Calculations on Ga-site Ni impurity at the Lomer edge dislocation with As core in gallium monoarsenide (F-43m) (Burgers vector 1/2⟨110⟩, line along ⟨110⟩, glide plane (001), core structure: 5/7 ring, one defect per 16.0 Å of line) with r2SCAN meta-GGA (remark: not checked against measurements; the crystal between the cell's cores is strongly sheared) yield a charge transition level ε(0/-1) in the bulk, relative to the VBM of 0.29 eV.
With HSE06 on r2SCAN geometries, we obtain for substitutional Ni on the Al site at a mixed-type threading dislocation with b = a + c in aluminium nitride (P63mc) (Burgers vector 1/3⟨11-23⟩, line along [0001], glide plane (1-100), lowest core structure found, one defect per 10.0 Å of line) (remark: not checked against measurements) a charge transition level ε(-1/-2) in the bulk, relative to the VBM of 4.77 eV.